Simulation summary

Formula	Space group	Method	Mean atomic volume [Å³ per atom]
TlV2CrF11 (thallium vanadium chromium fluoride)	C2/m	PBE+U	14.0